Calculated properties

crystal  space group  case  method  V/N [Å³/atom]
PbZnSSe  P4/mmm  at 2 GPa  SevenNet-l3i5 (machine-learned potential)  22.9
Ga4Sb3P  P-43m  -  GGA-PBEsol  26.1
PtNiAl3  P3m1  at 4 GPa  CHGNet 0.3.0 (machine-learned potential)  14.7
CaMnTe2  C2/m  -1.5% uniaxial strain along [010]  GGA-PBE  28.3